Ga₃AlNP₃ in R3m
functional: DFT (r2SCAN)
reflectance at 589 nm: 26.94 %
refractive index at 589 nm: 3.146
extinction coefficient at 589 nm: 0.190
refractive index at 193 nm: 1.923
extinction coefficient at 193 nm: 2.622

CdMnOS in P4/nmm
functional: DFT (r2SCAN)
remark: not the ground state
reflectance at 589 nm: 14.41 %
refractive index at 589 nm: 2.035
extinction coefficient at 589 nm: 0.547
refractive index at 193 nm: 1.515
extinction coefficient at 193 nm: 1.240

AuGeSb in F4̄3m
functional: r2SCAN-L
reflectance at 589 nm: 68.93 %
refractive index at 589 nm: 2.838
extinction coefficient at 589 nm: 4.670
refractive index at 193 nm: 0.759
extinction coefficient at 193 nm: 2.232

Y₂Pt₄ZnPb₃ in P4̄m2
functional: DFT-PBEsol
reflectance at 589 nm: 58.41 %
refractive index at 589 nm: 2.836
extinction coefficient at 589 nm: 3.544
refractive index at 193 nm: 1.391
extinction coefficient at 193 nm: 2.099

rock-salt mercury oxide, input structure in space group I4/mmm
functional: DFT (r2SCAN)
reflectance at 589 nm: 28.77 %
refractive index at 589 nm: 2.843
extinction coefficient at 589 nm: 1.094
refractive index at 193 nm: 1.382
extinction coefficient at 193 nm: 1.422
experiment: HgO (montroydite, Pnma): refractive index 2.5 (at 589 nm)

Hf₃NbC₂Si₂ in P3m1
functional: DFT (LDA)
reflectance at 589 nm: 49.77 %
refractive index at 589 nm: 3.474
extinction coefficient at 589 nm: 2.765
refractive index at 193 nm: 1.931
extinction coefficient at 193 nm: 2.412

In₄GaN₄As in I4̄m2
functional: DFT (r2SCAN)
reflectance at 589 nm: 20.41 %
refractive index at 589 nm: 2.613
extinction coefficient at 589 nm: 0.279
refractive index at 193 nm: 1.965
extinction coefficient at 193 nm: 2.006

titanium(IV) sulfide in P6₃/mmc
functional: rev-vdW-DF2
reflectance at 589 nm: 27.72 %
refractive index at 589 nm: 2.832
extinction coefficient at 589 nm: 0.994
refractive index at 193 nm: 0.995
extinction coefficient at 193 nm: 1.810
experiment: TiS2 (P-3m1): refractive index 3.79 (at 589 nm, only one index listed)

PdZrF₆ in R3̄, pressure: 6 GPa
functional: DFT (r2SCAN)
reflectance at 589 nm: 4.083 %
refractive index at 589 nm: 1.506
extinction coefficient at 589 nm: 0.015
refractive index at 193 nm: 1.326
extinction coefficient at 193 nm: 0.275

Au₃InSb₂ in Cmcm, ε_[100] = +1%, uniaxial
functional: DFT (r2SCAN)
reflectance at 589 nm: 78.50 %
refractive index at 589 nm: 1.780
extinction coefficient at 589 nm: 5.039
refractive index at 193 nm: 1.011
extinction coefficient at 193 nm: 1.824

B11 TiAu in P4/nmm, +3% biaxial strain in the (110) plane, other dimensions held
functional: DFT-PBEsol
reflectance at 589 nm: 57.51 %
refractive index at 589 nm: 3.110
extinction coefficient at 589 nm: 3.519
refractive index at 193 nm: 1.288
extinction coefficient at 193 nm: 2.365

Sc2Ti3N4 in P-3m1
functional: DFT-PBEsol
reflectance at 589 nm: 33.24 %
refractive index at 589 nm: 2.084
extinction coefficient at 589 nm: 1.725
refractive index at 193 nm: 2.140
extinction coefficient at 193 nm: 1.741

AgCuHgSiSe4 in I-4
functional: PBEsol+D3(BJ)
reflectance at 589 nm: 28.62 %
refractive index at 589 nm: 2.993
extinction coefficient at 589 nm: 0.909
refractive index at 193 nm: 1.865
extinction coefficient at 193 nm: 1.860

Cr2B in I4/mcm, -1% uniaxial strain along [001]
functional: DFT-PBEsol
reflectance at 589 nm: 60.43 %
refractive index at 589 nm: 3.743
extinction coefficient at 589 nm: 3.917
refractive index at 193 nm: 1.275
extinction coefficient at 193 nm: 2.406

Pt₄NiCu₅ in P4/mmm
functional: DFT (r2SCAN)
reflectance at 589 nm: 65.18 %
refractive index at 589 nm: 2.114
extinction coefficient at 589 nm: 3.820
refractive index at 193 nm: 1.305
extinction coefficient at 193 nm: 1.674

LiBiO₂ in P4/nmm
functional: TPSS
reflectance at 589 nm: 19.57 %
refractive index at 589 nm: 2.454
extinction coefficient at 589 nm: 0.523
refractive index at 193 nm: 1.747
extinction coefficient at 193 nm: 1.530

TiCoSi in Pnma, +2% strain along the [100] axis, no transverse cell relaxation
functional: DFT (r2SCAN)
reflectance at 589 nm: 55.43 %
refractive index at 589 nm: 3.699
extinction coefficient at 589 nm: 3.335
refractive index at 193 nm: 1.703
extinction coefficient at 193 nm: 1.864

HfZrNb₂Ga₂ in P4/mmm
functional: DFT-PBEsol
reflectance at 589 nm: 51.09 %
refractive index at 589 nm: 3.120
extinction coefficient at 589 nm: 2.922
refractive index at 193 nm: 1.845
extinction coefficient at 193 nm: 2.142

Zn₃Ge in Immm
functional: DFT (r2SCAN)
reflectance at 589 nm: 75.90 %
refractive index at 589 nm: 3.270
extinction coefficient at 589 nm: 6.004
refractive index at 193 nm: 0.353
extinction coefficient at 193 nm: 2.082

La5As4Bi in I4/mmm, -1% uniaxial strain along [110]
functional: v2-sregTM
reflectance at 589 nm: 33.84 %
refractive index at 589 nm: 3.096
extinction coefficient at 589 nm: 1.393
refractive index at 193 nm: 1.405
extinction coefficient at 193 nm: 2.088

In₄Bi in P3̄m1, shear strain of +2.4% between the [0001] and [112̄0] directions
functional: DFT (r2SCAN)
reflectance at 589 nm: 85.50 %
refractive index at 589 nm: 1.659
extinction coefficient at 589 nm: 6.219
refractive index at 193 nm: 0.162
extinction coefficient at 193 nm: 1.906

WV2C in Cmcm, on the lattice of NbV2C
functional: DFT (r2SCAN)
reflectance at 589 nm: 56.96 %
refractive index at 589 nm: 3.631
extinction coefficient at 589 nm: 3.507
refractive index at 193 nm: 1.816
extinction coefficient at 193 nm: 2.536

L12 TiPt3 in Pm-3m, -3% uniaxial strain along [110]
functional: LAK
reflectance at 589 nm: 61.93 %
refractive index at 589 nm: 5.393
extinction coefficient at 589 nm: 3.974
refractive index at 193 nm: 1.284
extinction coefficient at 193 nm: 1.878

Sr₂HgGe in Pm3̄m
functional: TASK
remark: doubtful
reflectance at 589 nm: 52.72 %
refractive index at 589 nm: 2.251
extinction coefficient at 589 nm: 2.911
extinction coefficient at 193 nm: 1.599

Mn2MoS2Se4 in P3m1
functional: r2SCAN+rVV10
reflectance at 589 nm: 37.47 %
refractive index at 589 nm: 3.464
extinction coefficient at 589 nm: 1.494
refractive index at 193 nm: 1.508
extinction coefficient at 193 nm: 1.753

OII-hafnium dioxide, ε_[010] = +1%, uniaxial
functional: G0W0+BSE
reflectance at 589 nm: 15.98 %
refractive index at 589 nm: 2.332
experiment: unstrained HfO2 (phase not stated): refractive index 1.95 (infrared)

IrGe in Pnma, at 12 GPa
functional: DFT-PBEsol
reflectance at 589 nm: 42.37 %
refractive index at 589 nm: 4.065
extinction coefficient at 589 nm: 1.599
refractive index at 193 nm: 2.659
extinction coefficient at 193 nm: 2.503

Ag₅GaAs in P4/mmm
functional: DFT-PBEsol
reflectance at 589 nm: 61.77 %
refractive index at 589 nm: 1.772
extinction coefficient at 589 nm: 3.295

HfS₅ in Cmcm
functional: rev-vdW-DF2
remark: doubtful
reflectance at 589 nm: 37.91 %
extinction coefficient at 589 nm: 1.678

pentaniobium trisilicide in P6₃/mcm
functional: mBEEF
reflectance at 589 nm: 57.70 %
refractive index at 589 nm: 3.755
extinction coefficient at 589 nm: 3.591
refractive index at 193 nm: 2.009
extinction coefficient at 193 nm: 2.269

VPt in Pm3̄m, lattice fixed to that of TiPt
functional: GAM
reflectance at 589 nm: 53.86 %
refractive index at 589 nm: 1.664
extinction coefficient at 589 nm: 2.707
refractive index at 193 nm: 1.355
extinction coefficient at 193 nm: 2.077

Ge7Si2C3 in P3m1
functional: DFT-PBEsol
reflectance at 589 nm: 32.96 %
refractive index at 589 nm: 3.606
extinction coefficient at 589 nm: 0.548
refractive index at 193 nm: 1.477
extinction coefficient at 193 nm: 2.848